Computed values

compound & symmetry & case & theory & remark & result \\
\hline
trigonal CoNi$_{2}$Si$_{6}$ & P$\bar{3}$m1 & -3% biaxial strain in the (0001) plane & PBEsol & - & density of states within about 0.2 eV of the Fermi level 0.140 states/eV per atom; energy relative to the unstrained cell 29.22 meV/atom; mean in-plane stress, positive in tension -13.17 GPa \\
orthorhombic ordered PbHf$_{0.5}$Ti$_{0.5}$O$_{3}$ & Pmm2 & - & RPBE & doubtful: it includes the strain energy of another functional's geometry & formation energy -2.2 eV per atom \\
trigonal CoPdMn & P$\bar{3}$m1 & - & MACE-MPA-0 (machine-learned potential) & not the ground state & shear modulus (Hill average) 62.04 GPa; Young's modulus (Hill average) 158.4 GPa; elastic constant C11 201.2 GPa; elastic constant C12 58.80 GPa; elastic constant C13 75.03 GPa; elastic constant C33 256.6 GPa \\
hexagonal close-packed lithium & - & +2% uniaxial strain along [11-20] & PBE & doubtful & lowest optical phonon at the zone centre (negative if imaginary) 117.7 cm⁻¹ \\